Calculated properties

Task: estimate the r²SCAN+rVV10 result for monoclinic Hg1 O3 Zn2 (No. 4).
Answer: enthalpy of formation -1.19 eV/atom

Task: estimate the r2SCAN result for triclinic Cu5 F1 O4 (No. 1).
Answer: enthalpy of formation -0.86 eV/atom

Q: What does r2SCAN give for tetragonal Fe12 Ta3 V2 Y1 (No. 119)?
A: The enthalpy of formation is -0.01 eV/atom.

Q: What does r2SCAN give for tetragonal C1 Fe7 W1 (No. 119)?
A: The enthalpy of formation is 0.19 eV/atom.

Q: What does r2SCAN give for trigonal Cl1 Rh1 S1 (No. 156)?
A: The enthalpy of formation is -0.76 eV/atom.

Q: What does r2SCAN give for VMoCoAgZnSi (P-1)?
A: The enthalpy of formation is -0.24 eV/atom.

Q: What does r2SCAN give for triclinic Al2 Ca1 S6 Ta1 (No. 2)?
A: The enthalpy of formation is -1.47 eV/atom.

Task: estimate the r2SCAN result for CuZr2O5 (P-1).
Answer: enthalpy of formation -2.96 eV/atom

Q: What does r2SCAN give for monoclinic Hf1 N4 Zn4 (No. 12) (no spin)?
A: The enthalpy of formation is -0.50 eV/atom.

Task: estimate the r2SCAN result for Mn2Sn3Si4 (I4/mmm).
Answer: enthalpy of formation -0.01 eV/atom

Task: estimate the r2SCAN result for hexagonal Cs5 Ni1 Pt3 (No. 189).
Answer: enthalpy of formation 0.10 eV/atom

Q: What does r2SCAN give for orthorhombic O4 Sr1 Ta3 (No. 57)?
A: The enthalpy of formation is -2.46 eV/atom.

Task: estimate the r2SCAN result for monoclinic Ba1 Bi1 F7 Sr1 (No. 12) (no spin).
Answer: enthalpy of formation -3.59 eV/atom

Q: What does r²SCAN+rVV10 give for monoclinic Cl7 Sb1 Zn1 (No. 5)?
A: The enthalpy of formation is -1.06 eV/atom.

Q: What does r2SCAN give for rhombohedral Au4 O4 Zr1 (No. 166)?
A: The enthalpy of formation is -0.93 eV/atom.

Q: What does r2SCAN give for orthorhombic N1 Ti9 (No. 65)?
A: The enthalpy of formation is -0.42 eV/atom.

Q: What does r²SCAN+rVV10 give for triclinic Ag1 Sb2 Ta1 Te6 (No. 1)?
A: The enthalpy of formation is -0.14 eV/atom.

Task: estimate the r2SCAN result for BaSrCu2S3 (P21/m).
Answer: enthalpy of formation -1.44 eV/atom

Task: estimate the r²SCAN+U result for rhombohedral Na2 O22 Tc1 Ti7 V2 (No. 148).
Answer: enthalpy of formation -2.77 eV/atom

Task: estimate the r²SCAN+U result for fingerite (Cu₁₁V₆O₂₆).
Answer: enthalpy of formation -1.56 eV/atom

Task: estimate the r2SCAN result for Co4Sn5 (Fmmm).
Answer: enthalpy of formation 0.09 eV/atom

Q: What does HSE06 give for orthorhombic Ge1 Ir1 Li2 O6 (No. 34)?
A: The enthalpy of formation is -1.36 eV/atom.

Task: estimate the r²SCAN+U+rVV10 result for hexagonal Fe1 O6 Se2 Sn1 (No. 194).
Answer: enthalpy of formation -1.06 eV/atom

Task: estimate the r²SCAN+rVV10 result for trigonal Bi2 Ge2 Hg1 (No. 164).
Answer: enthalpy of formation 0.20 eV/atom

Q: What does r2SCAN give for monoclinic Al1 Ge1 N3 Zn1 (No. 4)?
A: The enthalpy of formation is -0.76 eV/atom.

Q: What does r2SCAN give for cubic Co8 Hf1 Mn3 Si4 (No. 221)?
A: The enthalpy of formation is -0.49 eV/atom.

Task: estimate the r2SCAN result for monoclinic Mg3 Mn2 N4 (No. 12).
Answer: enthalpy of formation -0.81 eV/atom

Q: What does r2SCAN give for orthorhombic O7 Os3 Pt2 (No. 62)?
A: The enthalpy of formation is -0.79 eV/atom.

Task: estimate the r2SCAN result for tetragonal La1 Pd6 Si3 (No. 90).
Answer: enthalpy of formation -0.62 eV/atom

Q: What does r2SCAN give for Zn4SiN4 (Cmc21)?
A: The enthalpy of formation is -0.34 eV/atom.

Q: What does r2SCAN give for cubic ZnGa₂S₄ (zinc thiogallate) (No. 227)?
A: The enthalpy of formation is -0.77 eV/atom.

Q: What does r2SCAN give for orthorhombic Nb1 Sb2 Th2 Zr1 (No. 71)?
A: The enthalpy of formation is -0.70 eV/atom.